Computed values

MnSi62S (R3m)
functional: r2SCAN
V/N: 20.2 Å^3/atom

Ca4ZnO5 (I4)
functional: r²SCANh
ε_inf: 3.60
frequency of the lowest-lying optic mode at the zone centre: 106 cm^-1
maximum phonon frequency ω_max at Γ (with NAC): 590 cm^-1

ZnInSnN3 (C222)
functional: r²SCAN+rVV10
calculated density: 6.71 g/cc
E_compound − E_competing phases: 19 meV/atom
E_coh per atom: 3.81 eV atom⁻¹

ZnGa2SnP4 (I-4)
functional: r2SCAN
enthalpy of formation: -0.40 eV atom⁻¹

In7Zr10N15 (P-3m1)
functional: PBEsol
enthalpy of formation: -1.19 eV atom⁻¹

FeSb2 (Pnnm)
functional: r2SCAN
enthalpy of formation: 0.07 eV atom⁻¹
experiment: formation enthalpy = -15.1 kJ/mol (298 K)

KY14Zr7Ni14Si14Cl14 (P-3)
functional: r²SCAN+rVV10
calculated density: 4.36 g/cc
E_compound − E_competing phases: -6 meV/atom
E_coh per atom: 5.45 eV atom⁻¹
density of states at the Fermi level: 0.37 per eV per atom

TlHf9TaO21 (P-1)
functional: r2SCAN
V/N: 12.2 Å^3/atom

zinc phosphorus trisulfide (P-1)
functional: r²SCAN+rVV10
enthalpy of formation: -0.52 eV atom⁻¹

K3Ba5Pt4Zn3C12P (P3m1)
functional: r²SCAN+rVV10
enthalpy of formation: -0.40 eV atom⁻¹

NaGa6Al2TaN10 (R3m)
functional: HSE06
calculated smallest direct band-gap energy Eg,dir: 0.70 eV

Ta3AuC2Sb (P21/m)
functional: PBEsol
shear modulus G: 86 GPa
elastic modulus (E): 224 GPa

MgHf2B3 (P-3m1)
functional: r2SCAN
calculated density: 8.81 g/cc
E_compound − E_competing phases: 17 meV/atom
E_coh per atom: 6.29 eV atom⁻¹
density of states at the Fermi level: 0.16 per eV per atom

LaPd3Be2 (P6/mmm)
functional: r2SCAN
enthalpy of formation: -0.69 eV atom⁻¹

Pt2Sc2O7 (Fd-3m)
functional: HSE06
calculated smallest direct band-gap energy Eg,dir: 4.06 eV

Li2GeSe2S (Cmc21), (100) surface, against: water
functional: r²SCAN+rVV10
semilocal ionization energy: 5.84 eV
EA (semi-local DFT): 3.67 eV